Crystal & Space group & Case & Theory & Remark & Result \\
\hline
Ag2SiS3 & No. 14 & +3% uniaxial strain along [010] & r2SCAN & - & hole mass (harmonic mean over directions) 2.008 m_e; energy relative to the unstrained cell 2.130 meV/atom; uniaxial stress, positive in tension 1.054 GPa \\
Cs2PbHfSe4 & No. 10 & - & r2SCAN & - & hole mass (harmonic mean over directions) 0.390 m_e; shear modulus (Hill average) 21.83 GPa; Young's modulus (Hill average) 54.75 GPa; Poisson's ratio (Hill average) 0.254; longitudinal speed of sound in a polycrystal 3.266 km/s \\
Li2BaNb2O7 & I4/mmm & on the lattice of Li2SrNb2O7 & SCAN & - & hole mass (harmonic mean over directions) 1.542 m_e \\
SnZn2SeTe2 & No. 156 & - & r2SCAN & - & hole mass (harmonic mean over directions) 0.324 m_e \\
Mg3ZnSn2Si2O12 & No. 1 & - & PBEsol & - & hole mass (harmonic mean over directions) 2.557 m_e \\
dilanthanum tritelluride & No. 70 & - & r2SCAN & - & hole mass (harmonic mean over directions) 0.597 m_e \\
cubic perovskite potassium manganese trichloride & - & -2% biaxial strain in the (111) plane & HSE06 & doubtful & hole mass (harmonic mean over directions) 0.990 m_e \\
In2PbCl2Br2 & No. 12 & - & rVV10 & - & hole mass (harmonic mean over directions) 0.718 m_e; shear modulus (Hill average) 4.68 GPa; Young's modulus (Hill average) 13.05 GPa; Poisson's ratio (Hill average) 0.395; longitudinal speed of sound in a polycrystal 2.388 km/s \\
magnesium silicon nitride & No. 8 & - & PBEsol & doubtful & hole mass (harmonic mean over directions) 1.286 m_e \\
YCuS2 & No. 12 & on the lattice of YCuSe2 & r2SCAN & - & hole mass (harmonic mean over directions) 0.802 m_e; shear modulus (Hill average) 29.65 GPa; Young's modulus (Hill average) 69.83 GPa; Poisson's ratio (Hill average) 0.177; longitudinal speed of sound in a polycrystal 4.415 km/s \\
Lu8O8H7F & No. 160 & - & PBEsol & - & hole mass (harmonic mean over directions) 1.093 m_e \\
SeOH2 & No. 29 & - & LDA & doubtful: it relaxed to a cell whose proportions differ from the given one's by over 8% & hole mass (harmonic mean over directions) 0.821 m_e \\